Simulation summary

crystal	system	functional	remark	result
amorphous oxide of In and Zn in the atomic ratio 1:1	O atom (bonded to 3 Zn at 1.93 to 1.97 Å), quenched, defect-free, sample ID 1	HSE06 on r2SCAN geometries	such values missed their lab check; a learned potential made the glass	¹⁷O QCC (C_Q) 4.57 MHz
gas-phase reaction B(vinyl)Cl2 → BHCl2 + C2H2	-	CCSD(T)//PBE0-D3(BJ)	not checked against measurements	reaction enthalpy ΔHr at T = 298 K 196.7 kJ mol⁻¹